First-principles data

dielectric-dependent r²SCAN hybrid on r²SCAN geometries predicts that Co substituting for Si at the 90° Shockley partial in cubic Si (Fd-3m) (Burgers vector 1/6⟨112⟩, line along ⟨110⟩, glide plane (111), core structure: glide set, with the double-period reconstruction, one defect per 15.4 Å of line) (remark: the same calculation in r2SCAN missed its lab check) has a dislocation binding energy with the Fermi level at the middle of the band gap, positive if attractive, defect charge -1 in the bulk and 0 at the dislocation core of 0.84 eV.